UAsS(0 0 1) surface (space group P4/nmm), 7.9 Å film by TM -> work function 3.64 eV
RbSrCl₂Br(1 0 1) surface (space group P4/mbm), 9.4 Å film by DFT-HSE06 -> mean distance to the nearest neighbour 2.917 Å, distance between the film's outermost nuclei 8.414 Å, shortest distance between two atoms 2.707 Å
NiCo₂Ge₂ (space group Pmma), Au on the Co site (Au_Co) (10-fold site), 1 in 12 by WC (remark: doubtful: the smearing may have much effect on the result) -> net spin moment of the cell 0.048 μB, largest spin moment on one atom 0.005 μB
ordered In₂.₅Al₀.₅NAs₂ (space group P3m1), neutral H interstitial defect (Hᵢ), 36-atom cell, from the pure elements by r2SCAN+rVV10 (remark: doubtful: it includes the strain energy of another functional's geometry) -> formation energy -0.62 eV
Ba2Sr2PbGeS8 (space group Pm) by DFT-PBEsol (remark: doubtful) -> hole mass (harmonic mean over directions) 0.423 m_e
ZrGeSSe₃ (space group P1) by rev-vdW-DF2 -> mean distance from Ge to its 6 nearest neighbours 2.674 Å
ZrTiTe₃(0 1 0) surface (space group P2₁/m), 9.5 Å film by DFT-HSE06 (remark: doubtful: it includes the strain energy of another functional's geometry) -> surface energy 0.59 J/m²
SrPuO4 (space group R-3m), P substituting for O (4-fold site), 1 in 16 by DFT-PBEsol -> substitution energy 7.39 eV
Ca2GeP2 (space group Cmc21) by MACE-MPA-0 (machine-learned potential) -> formation energy -0.82 eV per atom
ordered In₀.₇₅Al₀.₂₅As (space group Cm), Ti on the Al site (Ti_Al) (site 2 of 2), 1 in 6 by DFT-HSE06 -> substitution energy 0.26 eV
WRh₂Cu, (100)-oriented film, about 8 Å thick ({110} on the underlying tetragonal axes), with Co for the outermost Cu by DFT-r2SCAN -> net magnetic moment 0.33 μB per atom
TiTa₂Mo(0 1 0) surface (space group Immm), 9.2 Å film by DFT-HSE06 -> density of states within about 0.2 eV of the Fermi level 0.678 states/eV per atom